DFT results

HgZn3S3Se (P3m1) / PBE / unit-cell parameter a: 3.981 Å / c lattice constant: 13.15 Å / crystal density: 5.258 g/cc / average nearest-neighbor distance: 2.402 Å